First-principles data

Within RPBE//rev-vdW-DF2, SiH3CH3 adsorbed on the Si-terminated (10-12) face of NbSi2 after preadsorption of 7.8 CH3O species per nm² (supercell area of 1.53 nm²) (remark: the same calculation in rev-vdW-DF2 missed its lab check on clean surfaces; the surface itself rearranges; an adsorbed state may be short-lived) is found to have a binding energy to the surface (negative if bound) of 0.15 eV. atomic N on the F-terminated Si(111) surface, with every outermost Si atom capped by one F (adsorbate density 0.87 nm^-2) was studied in HSE06-D3//r²SCAN+rVV10 (remark: not checked against measurements; an idealized termination), where its ΔE_ads (negative means binding) equals -4.27 eV and its binding energy relative to ½ N2 (negative = more stable than ½ N2) equals 0.64 eV. Within RPBE//rev-vdW-DF2, SiFI3 adsorbed on Co/Si-terminated CoSi2(110) (remark: the same calculation in rev-vdW-DF2 missed its lab check) is found to have a binding energy to the surface (negative if bound) of 0.21 eV and a formation energy ΔEf with respect to gaseous HF, SiH4, HI and H2 of -2.60 eV. Cl2 on fluorinated bixbyite In2O3(111) (3.4 bridging F/nm²) (intact molecule, surface coverage 0.56 nm^-2) was studied in r²SCAN+rVV10 (remark: not checked against measurements), where its ΔE_ads (negative means binding) equals -0.67 eV. Ru(EtCp)(dmpd) adsorbed on Ru(0001) precovered with 7.5 CO per nm² (1.59 nm² cell, dmpd: 2,4-dimethylpentadienyl) was studied in rev-vdW-DF2 (remark: this method missed its lab check on clean surfaces), where its binding energy to the surface (negative if bound) equals -1.89 eV and its adsorption energy penalty vs. the clean surface (positive = weaker binding) equals -0.39 eV. Within rev-vdW-DF2, MoBr4 adsorbed on Si-terminated tetragonal MoSi2(112) precovered with 6.5 Br per nm² (1.24 nm² cell) (remark: this method missed its lab check on clean surfaces; the surface itself rearranges; the layer has a lower arrangement that the search missed) is found to have a binding energy to the surface (negative if bound) of -0.48 eV. CH3OH adsorbed on Ir(111) precovered with 2.9 CH2CHCH2 per nm² (1.03 nm² cell) was studied in r²SCAN+rVV10//rev-vdW-DF2 (remark: the same calculation in rev-vdW-DF2 missed its lab check on clean surfaces), where its binding energy to the surface (negative if bound) equals -0.61 eV. Within HSE06-D3//r²SCAN+rVV10, TaCl5 adsorbed on bare wurtzite ZnO(10-10) (coverage 0.75 per nm², intact) (remark: not checked against measurements; at best metastable, as a reacted form is lower in r2SCAN+rVV10; a bond of the surface opens) is found to have a ΔE_ads (negative means binding) of -4.22 eV. Within r²SCAN+rVV10, CF4 on the chlorinated (-111) surface of monoclinic HfO2, carrying 2.3 terminal and 6.9 bridging Cl per nm² (intact molecule, surface coverage 0.76 nm^-2) (remark: not checked against measurements) is found to have a ΔE_ads (negative means binding) of -0.21 eV. Within r²SCAN+rVV10, O2 adsorbed on Cl-terminated Ge(111), with one Cl on each top Ge atom (intact molecule, surface coverage 0.80 nm^-2) (remark: not checked against measurements) is found to have a ΔE_ads (negative means binding) of -0.09 eV. SiHCl3 adsorbed on bare rutile TiO2(110) (coverage 0.87 per nm², intact) was studied in rev-vdW-DF2//r²SCAN+rVV10 (remark: not checked against measurements; depends on the slab's thickness; at best metastable, as a reacted form is lower in r2SCAN+rVV10), where its ΔE_ads (negative means binding) equals -0.67 eV. EtSH adsorbed on AlN(0001), with three F for every four top Al atoms (intact molecule, surface coverage 1.00 nm^-2) was studied in ωB97M-V//r²SCAN+rVV10 (remark: not checked against measurements; the slab has an unscreened polarization field; a bond of the surface opens), where its ΔE_ads (negative means binding) equals -1.93 eV. H2O adsorbed on (CH3)3CN-precovered Mo(321) with 3.0 (CH3)3CN per nm² (supercell area of 1.67 nm²) was studied in RPBE//rev-vdW-DF2 (remark: the same calculation in rev-vdW-DF2 missed its lab check on clean surfaces; the layer rearranges into a lower form than its reference; the search may have missed a lower arrangement of the layer), where its binding energy to the surface (negative if bound) equals -0.19 eV. Sc(N(CH3)2)3 adsorbed on Al/Sc-terminated Al3Sc(111) precovered with 6.9 CH3 per nm² (2.03 nm² cell) was studied in optB88-vdW//rev-vdW-DF2 (remark: the same calculation in rev-vdW-DF2 missed its lab check on clean surfaces), where its binding energy to the surface (negative if bound) equals -1.49 eV. Within ωB97M-V//r²SCAN+rVV10, acetic acid adsorbed on bare amorphous Al2O3 (intact molecule, surface coverage 0.90 nm^-2) (remark: not checked against measurements; one small patch, and a learned potential made the glass; at best metastable, as a reacted form is lower in r2SCAN+rVV10) is found to have a ΔE_ads (negative means binding) of -1.87 eV. Within r²SCAN+rVV10, ethanethiol adsorbed on clean Cu(110) (intact molecule, surface coverage 0.93 nm^-2) (remark: this method missed its lab check) is found to have a ΔE_ads (negative means binding) of -1.23 eV. SiH3CH3 adsorbed on Si-terminated MnP-type RhSi(011) (axes b < a < c) precovered with 4.4 CH2CHCH2 per nm² (supercell area of 1.58 nm²) was studied in r²SCAN+rVV10//rev-vdW-DF2 (remark: the same calculation in rev-vdW-DF2 missed its lab check on clean surfaces), where its binding energy to the surface (negative if bound) equals -0.30 eV. Within rev-vdW-DF2, adsorbed Si3H8 on the Ni-terminated δ-phase Ni2Si(100) slab (lattice parameters b < a < c) with a preadsorbed Cl coverage of 5.7 nm⁻² (supercell area of 1.05 nm²) (remark: this method missed its lab check on clean surfaces; an adsorbed state may be short-lived; it may split as it lands) is found to have a binding energy to the surface (negative if bound) of -1.54 eV. Al(acac)Cl2 adsorbed on Al/Cu-terminated η2-CuAl(001) (axes b < c < a) (acac: acetylacetonate) was studied in r²SCAN+rVV10//rev-vdW-DF2 (remark: the same calculation in rev-vdW-DF2 missed its lab check), where its binding energy to the surface (negative if bound) equals -2.48 eV and its energy of formation from Al(s), CH4(g), H2O(g), HCl(g) and H2(g) equals -0.91 eV. Within r²SCAN+rVV10, Si2H6 on GaN(0001) with 75% of top Ga sites capped by OH and 25% by H2O (intact molecule, surface coverage 0.95 nm^-2) (remark: not checked against measurements; the slab has an unscreened polarization field; the surface is metastable, as it has a lower form) is found to have a ΔE_ads (negative means binding) of -0.32 eV. RhCl3 adsorbed on Al/Rh-terminated RhAl(110) precovered with 15.8 Rh per nm² (1.01 nm² cell) was studied in RPBE//rev-vdW-DF2 (remark: the same calculation in rev-vdW-DF2 missed its lab check on clean surfaces; the surface itself rearranges; it may split as it lands), where its binding energy to the surface (negative if bound) equals -3.46 eV. SiH2Cl2 adsorbed on Si-terminated IrSi(011) (b < a < c) precovered with 7.6 Si nm⁻² (supercell area of 1.57 nm²) was studied in r²SCAN+rVV10//rev-vdW-DF2 (remark: the same calculation in rev-vdW-DF2 missed its lab check on clean surfaces), where its binding energy to the surface (negative if bound) equals -0.46 eV. Within r²SCAN+rVV10, CH4 adsorbed on diamond(111), with one H on each top C atom (coverage 1.14 per nm², intact) (remark: not checked against measurements) is found to have a ΔE_ads (negative means binding) of -0.12 eV. SiH2(NEt2)2 adsorbed on fluorinated bixbyite Y2O3(111), with 3.1 bridging F per nm² (intact molecule, surface coverage 0.52 nm^-2) was studied in HSE06-D3//r²SCAN+rVV10 (remark: not checked against measurements), where its ΔE_ads (negative means binding) equals -2.34 eV.